Calculated properties

Compound & Space group & Functional & Result \\
\hline
Ca$_{2}$Hf$_{7}$O$_{16}$ & R$\bar{3}$ & a fit to the RPA's screening (on r²SCAN's bands) & inverse screening length μ 1.46 Å⁻¹ \\
Fe$_{6}$GaTi$_{5}$O$_{18}$ & P1 & HSE06 & highest zone-centre vibrational wavenumber from HSE06, excluding the LO shift 742 cm⁻¹; dS/dΩ of the strongest Raman line with ω > 50 cm⁻¹ (HSE06) 454.8 10⁻⁹ per cm and steradian; HSE06-calculated total Raman efficiency S$_{tot}$ for shifts above 50 cm⁻¹ without LO lines 4241.0 10⁻⁹ per cm and steradian; fraction of the total integrated Raman intensity in the strongest peak (HSE06) 11 %; position of the strongest Raman peak (HSE06) 707 cm⁻¹ \\